Calculated properties

thortveitite-type Cu2As2O7 | HSE06 | electronic dielectric constant 3.43 | index of refraction 1.85 | optical anisotropy Δn 0.147 | optical reflectivity at photon energies below Eg 0.089 | optical polarizability 14.5 Å³ per formula unit